Formula & Symmetry & Theory & Result \\
\hline
ludwigite-type MgFe$_{2}$O$_{2}$(BO$_{3}$) & - & r2SCAN+U & pressure coefficient of the band gap dE_g/dP -4.0 meV/GPa; calculated volume deformation potential of the band gap a$_{V}$ 0.68 eV; calculated dE_g^dir/d ln V 0.68 eV; slope of ln(magnetic moment) vs. ln(volume) 0.08; modulus of hydrostatic compression 171 GPa \\
vacancy-ordered double perovskite Rb$_{2}$HfCl$_{6}$ & Fm$\bar{3}$m & r2SCAN with spin–orbit coupling & spin splitting of the valence band 0.00 meV; linear spin-splitting coefficient for holes 0.00 eV Å; CB split-off energy 0.28 eV; conduction-electron spin splitting 0.00 meV; CB spin-splitting coefficient α 0.00 eV Å \\
C$_{11}$H$_{21}$NO$_{7}$ & P2$_{1}$ & r2SCAN+rVV10 shifted to the HSE06 gap & principal refractive index at 589 nm (axis nearly normal to the ab plane) 1.55; refractive index for 589 nm light polarised parallel to the b-axis 1.57; index of refraction at 589 nm along a principal axis tilted 6° from a 1.63 \\
C4H5CoN9 & P21/c & r2SCAN+rVV10 shifted to the HSE06 gap & refractive index at 589 nm at 21° to the c axis 1.87; refractive index for 589 nm light polarised parallel to the b-axis 1.94; index of refraction at 589 nm along a principal axis tilted 18° from a 2.14 \\
Mn & Cmcm & DFT (r2SCAN) & Drude plasma frequency 4.32 eV; root-mean-square Fermi velocity 3.75 ×10⁵ m/s; figure of merit ρ$_{0λ}$ 10.9 ×10⁻¹⁶ Ω m²; minimum plasma frequency 3.38 eV; plasma frequency along the direction where it is highest 5.60 eV; resistivity scaling figure of merit ρλ for the best axis 7.63 ×10⁻¹⁶ Ω m² \\
Ti2Mn3Al & P4/mmm & DFT (r2SCAN) & mean imaginary part of the interband dielectric function from 800 to 2500 nm 33 \\
PbBi$_{2}$TeO$_{8}$ & Cmmm & DFT (r2SCAN) & mean atoms-in-molecules (AIM) basin volume for Pb 15.8 Å^3; mean atoms-in-molecules (AIM) basin volume for Bi 17.3 Å^3; mean atoms-in-molecules (AIM) basin volume for Te 9.0 Å^3; mean atoms-in-molecules (AIM) basin volume for O 14.8 Å^3 \\
ordered ScGa$_{1.5}$Al$_{1.5}$ & Pmmm & DFT (r2SCAN) & 450 nm reflectance 68 %; 550 nm reflectance 66 %; 633 nm reflectance 61 %; 650 nm reflectance 60 % \\
Y$_{2}$Pd$_{4}$ZnAl$_{3}$ & P$\bar{4}$m2 & DFT (r2SCAN) & Y 4d projected DOS at the Fermi level (states/eV per Y atom) 1.06; Pd 4d projected DOS at the Fermi level (states/eV per Pd atom) 0.28; Zn 3d projected DOS at the Fermi level (states/eV per Zn atom) 0.013; Al 3p projected DOS at the Fermi level (states/eV per Al atom) 0.68 \\
PbGdF$_{5}$ & C2/c & hybrid DFT (HSE06) & calculated minimum direct band gap 6.69 eV; calculated E$_{gap}$ with SO coupling 6.02 eV \\
Sc$_{2}$GaAl$_{2}$ & Amm2 & DFT (r2SCAN) & mean imaginary part of the interband dielectric function from 800 to 2500 nm 29 \\
Hf$_{3}$IrAl$_{3}$Si$_{2}$ & P$\bar{6}$2m & DFT (r2SCAN) & shear modulus μ 66.4 GPa; Young modulus 173 GPa; Poisson's ratio 0.31; crystallographic density D$_{x}$ 9.69 g cm⁻³; modulus of hydrostatic compression 147 GPa; Ranganathan–Ostoja-Starzewski anisotropy index 0.69 \\